First-principles data

HSE06-D3(BJ)//r2SCAN+rVV10 gives the reaction Sc* + 3 F* + 2 HBr(g) → Sc vacancy + ScFBr2(g) + 2 HF(g) at a top Sc atom (originally bonded to 5 F) on fivefold site on the (100) surface of ScF₃ (A = 1.62 nm² per surface cell) (remark: r2SCAN+rVV10 missed its lab check on which materials etch; the vacancy's form may be peculiar to r2SCAN+rVV10) a total reaction energy per atom removed of 5.87 eV.